Calculated properties

Cd2 O4 Sn1 [Pbam, no. 55] | r2SCAN meta-GGA (remark: without LO-TO splitting) | ω<sub>max</sub>(Γ): 611 1/cm
ordered Mg<sub>0.75</sub>Cd<sub>0.25</sub>Te [P-43m, no. 215] | HSEsol (remark: without LO-TO splitting) | ω<sub>max</sub>(Γ): 274 1/cm
O8 Pb2 Ti3 [P2<sub>1</sub>/m, no. 11] | r²SCANh (remark: without LO-TO splitting) | ω<sub>max</sub>(Γ): 938 1/cm
Ba2 O1 Te1 [P4/nmm, no. 129] | HSEsol (remark: without LO-TO splitting) | ω<sub>max</sub>(Γ): 317 1/cm
Ga1 Mg2 O6 Sb1 [R3, no. 146] | r2SCAN meta-GGA (remark: without LO-TO splitting) | ω<sub>max</sub>(Γ): 718 1/cm
NaSrSnNbO6 [F-43m] | HSEsol (remark: without LO-TO splitting) | ω<sub>max</sub>(Γ): 926 1/cm
LaBi4Fe5O15 [P1] | r²SCAN+U (remark: without LO-TO splitting) | ω<sub>max</sub>(Γ): 668 1/cm
chalcopyrite BeSnAs<sub>2</sub> | r²SCANh (remark: without LO-TO splitting) | ω<sub>max</sub>(Γ): 522 1/cm
Mn1 Se4 Sn1 Tl2 [I-42m, no. 121] | r²SCAN+rVV10 (remark: without LO-TO splitting) | ω<sub>max</sub>(Γ): 252 1/cm
Al14 O33 Sr12 [I-4, no. 82] | r²SCAN0 (remark: without LO-TO splitting) | ω<sub>max</sub>(Γ): 940 1/cm
O6 Sn2 Zr1 [P4<sub>2</sub>/mnm, no. 136] | r2SCAN meta-GGA (remark: without LO-TO splitting) | ω<sub>max</sub>(Γ): 763 1/cm
In1 Na3 O3 [P-1, no. 2] | r2SCAN meta-GGA (remark: without LO-TO splitting) | ω<sub>max</sub>(Γ): 593 1/cm